1. AlN, substitutional manganese on the aluminum site, charge 0, spin 2, about C3v symmetry, nucleus: Al with 4 N at 1.88 to 1.91 Å, 3.09 Å from the atom with the most spin, mean of 3 alike: DD-PBE0 on HSE06 geometries (remark: the isotropic part lacks core polarization) ²⁷Al isotropic hyperfine coupling constant 5.46 MHz, b(²⁷Al) = (A∥ − A_iso)/2 0.78 MHz
2. monoclinic HfO2 in P21/c, Al on Hf's site next to Lu on Hf's site, charge -1, spin 1/2, about C1 symmetry, nucleus: Al with 6 O at 1.85 to 2.16 Å, part of the defect, 1.89 Å from the atom with the most spin: PBEsol on HSE06 geometries (remark: this charge is never the stable one; the isotropic part lacks core polarization) ²⁷Al isotropic hyperfine coupling constant -11.9 MHz, b(²⁷Al) = (A∥ − A_iso)/2 0.77 MHz
3. α-Al2O3, complex of substitutional chlorine on the oxygen site and substitutional yttrium on the aluminum site, charge 0, spin 1/2, about C1 symmetry, nucleus: Al with 5 O at 1.78 to 2.03 Å and 1 Cl at 2.12 Å, 4.15 Å from the atom with the most spin: DD-PBE0 on HSE06 geometries (remark: this charge is never the stable one; the isotropic part lacks core polarization) ²⁷Al isotropic hyperfine coupling constant 143 MHz, b(²⁷Al) = (A∥ − A_iso)/2 4.87 MHz
4. β-Ga2O3 in C2/m, complex of substitutional aluminum on the gallium site and substitutional lithium on the gallium site, charge +1, spin 3/2, on the Ga site with 4 O at a mean 1.84 Å and the Ga site with 6 O at a mean 2.00 Å, about C1 symmetry, nucleus: Al with 6 O at 1.87 to 2.02 Å, part of the defect, 1.94 Å from the atom with the most spin: DD-PBE0 on HSE06 geometries (remark: the ground state is unsure; the isotropic part lacks core polarization) ²⁷Al isotropic hyperfine coupling constant -7.21 MHz, b(²⁷Al) = (A∥ − A_iso)/2 0.42 MHz